{"formula": "(110) Ir2TaZr surface", "sg": "P4/mmm, No. 123", "case": "10.5 Å thick film", "xc": "HLE17", "WF [eV]": 4.38}
{"formula": "Cu2CdSiS4", "sg": "I-42m", "case": "(100) surface, 8.1 Å film", "xc": "HISS", "VBM depth below vacuum [eV]": 6.86}
{"formula": "SnNiAuIn", "sg": "P3m1, No. 156", "case": "neutral In_i, 36-atom supercell, elemental reference states", "xc": "optPBE-vdW", "remark": "doubtful: it includes the strain energy of another functional's geometry", "defect formation enthalpy ΔHf [eV]": 1.79}
{"formula": "W4S6TeSe", "sg": "Pm, No. 6", "xc": "r²SCAN+D3(BJ)", "remark": "doubtful", "me* [m_e]": 0.67}
{"formula": "(10-10) FeV2 surface", "sg": "P-3m1, No. 164", "case": "14.0 Å thick film", "xc": "DFT-PBEsol", "WF [eV]": 4.14}
{"formula": "Mo2Nb2TaSi10", "sg": "Fmmm, No. 69", "case": "neutral V_Si (next to 2 Mo, 5 Si and 3 Ta), 45-atom simulation cell", "xc": "vdW-DF3-opt1", "electronic DOS in a window of about ±0.4 eV centered on the Fermi energy [states/eV per atom]": 0.365}
{"formula": "Rb2KNbO4", "sg": "I-42m", "case": "neutral H interstitial, 32-atom cell", "xc": "DFT-HSE06", "remark": "doubtful", "total spin magnetic moment of the cell [μ_B]": 0.500, "largest local magnetic moment (spin contribution) [μ_B]": 0.014}
{"formula": "TiRbCs2F6", "sg": "I4/m, No. 87", "xc": "DFT-r2SCAN", "remark": "doubtful: the run may have ended in a false, metastable or unconverged electronic or spin state", "electronic DOS in a window of about ±0.4 eV centered on the Fermi energy [states/eV per atom]": 0.293, "spin polarization around the Fermi energy [%]": 99.99}
{"formula": "Tl12PdNi", "sg": "I4/mmm, No. 139", "xc": "MACE-MPA-0 (machine-learned potential)", "Voigt–Reuss–Hill shear modulus [GPa]": 6.13, "modulus of elasticity (Hill average) [GPa]": 17.19, "maximum zone-centre vibrational frequency of the computational cell [cm⁻¹]": 101.2, "Poisson's ratio from the Hill-averaged bulk and shear moduli": 0.403, "longitudinal sound velocity vl (polycrystalline) [km/s]": 1.859, "speed of sound (shear waves, polycrystal) [km/s]": 0.750}
{"formula": "As2Se3 (diarsenic triselenide)", "case": "Br_Se (3-fold site) in a sheet, 1 of 27 replaced", "xc": "DFT (LDA)", "remark": "doubtful", "WF [eV]": 4.50}
{"formula": "Li3NpO4", "sg": "Fmmm", "case": "Ca substituting for Li (site 1 of 3), 1 in 12", "xc": "DFT-PBEsol", "total spin magnetic moment of the cell [μ_B]": 9, "largest local magnetic moment (spin contribution) [μ_B]": 1.874}
{"formula": "Pd8AuZn2", "sg": "C2/m", "case": "(001) surface, 11.8 Å film", "xc": "DFT-r2SCAN", "WF [eV]": 4.67}
{"formula": "(010) Co2La2Mg surface", "sg": "Immm, No. 71", "case": "11.4 Å thick film", "xc": "DFT-r2SCAN", "WF [eV]": 3.33}
{"formula": "NbTiSe", "sg": "P4/nmm, No. 129", "case": "2D slab, 1 layer thick", "xc": "MS-B86bl", "WF [eV]": 4.14}
{"formula": "AgRb5O2Te", "sg": "P4/mmm, No. 123", "case": "neutral Te_Ag, 36-atom simulation cell", "xc": "DFT-r2SCAN", "average outward relaxation of the first-neighbor shell around the defect [Å]": 0.108, "largest host-atom relaxation distance [Å]": 0.108}
{"formula": "Sc2GaAl2N5", "sg": "R3m", "case": "Hg substituting for Al (site 2 of 2), 1 in 8", "xc": "optB86b-vdW", "remark": "doubtful", "total spin magnetic moment of the cell [μ_B]": 0.375, "largest local magnetic moment (spin contribution) [μ_B]": 0.053}